First-principles data

Compound	System	Theory	Shortest adsorbate–surface C–Mo distance (C of the adsorbate, Mo of the surface) [Å]	Shortest adsorbate–surface Al–Mo distance (Al of the adsorbate, Mo of the surface) [Å]	Height of the precursor Al atom above the topmost heavy atom of the undisturbed layer [Å]
bare Mo(110)	triethylaluminium adsorbed on a full inhibitor layer of (dimethylamino)trimethylsilane (bound by SiMe3(NMe2) → SiC5H14N* + ½ H2; 2.0 per nm²), less one molecule per cell,, 1.54 nm² cell	r²SCAN+rVV10	2.65	2.75	-2.6